Computed values

* amorphous InGaZnO$_4$ generated with a cooling rate of 270 K/ps, O atom (bonded to 1 In, 1 Ga and 2 Zn; 3.10 Å from the defect) at interstitial H (charge +1; as a hydroxyl; nearest metals Ga at 2.3 Å, Ga at 2.5 Å, In at 3.2 Å, Ga at 3.4 Å and In at 3.5 Å): r2SCAN (remark: not checked against measurements; a learned potential made the glass; includes a lasting rearrangement of the glass; without the cell's charged background, about 0.2 eV higher per unit of positive charge; with the core hole its sign may differ) initial-state O 1s core-level binding energy shift relative to the O average in the defect-free film 0.31 eV, O 1s binding energy shift without final-state effects, relative to the same atom in the absence of the defect 0.10 eV